Simulation summary

(0001) surface of α-Al2O3, hydroxylated with 15.3 bridging OH per nm², reaction O-Ta(NMe2)4* + H2O → O-Ta(NMe2)3(OH)* + HNMe2 (co-reactant's ligand exchange; following O-H* + Ta(NMe2)5 → O-Ta(NMe2)4* + HNMe2; the grafted Ta is bonded to one O of the surface), 1.37 nm² surface cell | r²SCAN+rVV10 | slab HOMO energy vs. vacuum before reaction: -4.37 eV | pre-reaction slab LUMO (vs. vacuum): -1.15 eV | change in the slab's outward dipole per supercell on going from the initial surface to the saddle point: -0.28 e Å